Simulation summary

Cs2VIBr5 (I4mm) | r2SCAN+U+rVV10 | CBM effective mass: 2.10 m0
RuCu₂O₅ (P4mm, tetragonal) | r2SCAN+rVV10 | calculated minimum direct band gap: 1.05 eV
LaPtGaSi (Cmcm) | DFT (r2SCAN) | Ga NQCC (absolute value): 13.1 MHz | highest pure quadrupole resonance frequency of gallium: 7.15 MHz | electric field gradient V_zz at Si: -2.43 ×10²¹ V/m² | electric field gradient asymmetry η at the silicon nucleus: 0.12
MoTaB₂ (Amm2, orthorhombic) | DFT (r2SCAN) | plasma frequency: 5.99 eV | rms band velocity at the Fermi level: 6.27 ×10⁵ m/s | bulk resistivity × electron mean free path: 9.39 ×10⁻¹⁶ Ω m² | smallest intraband plasma frequency: 5.24 eV | Drude plasma energy (maximum over directions): 6.39 eV | product of resistivity and electron mean free path along the most favourable axis: 8.31 ×10⁻¹⁶ Ω m²
ScHfPt4In2 (P-6m2) | DFT (r2SCAN) | calculated bandgap: 0.0 eV
NbON (C2/m) | DFT (r2SCAN) | n(Nb 4d) per atom summed over filled states: 2.6 | VBM-referenced center of mass of the occupied Nb 4d partial DOS: -4.09 eV | n(O 2p) per atom summed over filled states: 4.8 | VBM-referenced center of mass of the occupied O 2p partial DOS: -3.55 eV | n(N 2p) per atom summed over filled states: 4.1 | VBM-referenced center of mass of the occupied N 2p partial DOS: -2.52 eV
Fe2Co3Si (Cmmm) | DFT (r2SCAN) (remark: metallic, and in good metals electrons carry most of the heat) | bulk-to-shear modulus ratio: 1.77 | longitudinal acoustic velocity: 6.83 km s⁻¹ | transverse acoustic velocity: 3.88 km s⁻¹ | mean sound speed: 4.31 km s⁻¹ | Debye temperature T_D: 574 K | minimal lattice thermal conductivity (k_min): 1.6 W/m-K
Al₄Ir₂RuLa (R3̄m, rhombohedral) | DFT (r2SCAN) | lightness (L*): 72 | colour parameter a*: 3 | yellowness (b*): -4 | C* (CIELAB color): 5
Sn₂Co₂Ti (Pmmn, orthorhombic) | DFT (r2SCAN) | E_form: -0.2 eV/atom
TcAg₃Cl₇ (Cm, monoclinic) | r2SCAN+rVV10 | mean local plus induced spin moment per Tc atom: 3 μ_B
La3IrIn3Ge2 (P-62m) | DFT (r2SCAN) | unscreened Drude plasma frequency ħω_p: 2.37 eV | smallest eigenvalue of the unscreened plasma frequency tensor: 2.03 eV | energy of the lowest-lying plasmon: 13.18 eV | solar-weighted absorptance of an optically thick sample: 49 % | visible transmittance T_vis at a film thickness of 10 nm: 21 % | hyperbolic bandwidth: 0.00 eV
CuCo₂Zr₂ (Immm, orthorhombic) | DFT (r2SCAN) | calculated bandgap: 0.0 eV
IrLa₄PTe₂ (P2/m, monoclinic) | r2SCAN+rVV10 | n(La 5d) per atom summed over filled states: 2.0 | n(La 4f) per atom summed over filled states: 0.2 | E_F-referenced center of mass of the occupied La 4f partial DOS: -2.35 eV | n(Ir 5d) per atom summed over filled states: 8.0 | E_F-referenced center of mass of the occupied Ir 5d partial DOS: -2.73 eV | n(P 3p) per atom summed over filled states: 3.8
SnAgRb₂Br₅ (Cmc2₁, orthorhombic) | r2SCAN+rVV10 | E_form: -1.3 eV/atom
Ba6Pd2P (Pnnm) | DFT (r2SCAN) | average volume per atom: 46 A^3/atom
CdAgAsO₄ (Fdd2, orthorhombic) | DFT (r2SCAN) | mean Bader atomic volume of silver: 18.9 Å³ | mean Bader atomic volume of cadmium: 14.6 Å³ | mean Bader atomic volume of arsenic: 7.7 Å³ | mean Bader atomic volume of oxygen: 13.6 Å³
NdCoGe (P4/nmm) | DFT (r2SCAN) | bulk elastic modulus: 76 GPa
Zr2CrFe3 (P63/mmc) | DFT (r2SCAN) | average volume per atom: 15 A^3/atom
W₂AgEuO₈ (C2/m, monoclinic) | DFT (r2SCAN) | ΔE_hull: 0.0 meV atom⁻¹ | cohesive energy: 5.96 eV/atom | density: 8.00 g cm⁻³ | formation energy with SOC: -2.316 eV/atom
Zr₂CO (C2/c, monoclinic) | DFT (r2SCAN) | optical absorption per unit volume of a small spherical particle in water between 400 and 700 nm: 39 μm²/μm³ | optical absorption per unit volume of a small spherical particle in water between 700 and 1350 nm: 3.9 μm²/μm³
Y5Pd2In4 (Pbam) | DFT (r2SCAN) | bulk elastic modulus: 72 GPa
ZnIrLa₂ (Amm2, orthorhombic) | DFT (r2SCAN) | ρλ product along the least favorable axis: 22.8 ×10⁻¹⁶ Ω m²
Mn2Rh (Cmcm) | DFT (r2SCAN) | shear elastic modulus: 80.0 GPa | modulus of elasticity in tension: 200 GPa | lateral contraction ratio ν: 0.25 | density: 8.45 g cm⁻³ | hydrostatic bulk modulus: 134 GPa | A^U: 1.1
Cu₂Pt₅Y₃ (P4/mbm, tetragonal) | DFT (r2SCAN) | electric field gradient V_zz at Cu: -4.70 ×10²¹ V/m² | electric field gradient asymmetry η at the copper nucleus: 0.17 | Cu NQCC (absolute value): 25.0 MHz | highest pure quadrupole resonance frequency of copper: 12.6 MHz
Cd₂KCl₅ (Cmcm, orthorhombic) | r2SCAN+rVV10 shifted to the HSE06 gap | direct absorption edge (α = 1 μm⁻¹): 4.91 eV | calculated onset energy in excess of the band gap E_g: 0.75 eV | direct absorption edge (α = 10 μm⁻¹): 5.46 eV | direct-transition absorption coefficient α(589 nm): 0.00 per μm | theoretical maximum power conversion efficiency of a 0.5 μm thick solar cell from direct absorption: 0.0 %
Cu₂IrNi (C2/m, monoclinic) | DFT (r2SCAN) | mean Bader atomic volume of nickel: 10.6 Å³ | mean Bader atomic volume of iridium: 16.3 Å³ | mean Bader atomic volume of copper: 10.6 Å³
YKRb₂F₆ (Fm3̄m, cubic) | DFT (r2SCAN) | E_form: -3.5 eV/atom
C₈H₁₀FeO₄ (P1̄, triclinic) | r2SCAN+rVV10 | bulk-to-shear modulus ratio: 1.72 | longitudinal acoustic velocity: 4.13 km s⁻¹ | transverse acoustic velocity: 2.37 km s⁻¹ | mean sound speed: 2.63 km s⁻¹ | Debye temperature T_D: 377 K | minimal lattice thermal conductivity (k_min): 1.1 W/m-K
K2SeBr6 (P4/mnc) | r2SCAN+rVV10 | m_e* (∥ ab): 0.56 m0 | m_e*[001]: 0.48 m0
PuCeLi₂Cl₈ (P2/m, monoclinic) | hybrid DFT (HSE06) | calculated minimum direct band gap: 3.63 eV
W₂VTaS₈ (Pmm2, orthorhombic) | r2SCAN+rVV10 | elastic stiffness constant C11: 225 GPa | elastic stiffness constant C12: 8.6 GPa | elastic stiffness constant C13: 57.2 GPa | elastic stiffness constant C22: 54.1 GPa | elastic stiffness constant C23: 7.9 GPa | elastic stiffness constant C33: 222 GPa
InMgY (P6₃/mmc, hexagonal) | DFT (r2SCAN) | average net Bader charge per Y atom: 1.39 e | average net Bader charge per Mg atom: 1.21 e | average net Bader charge per In atom: -2.60 e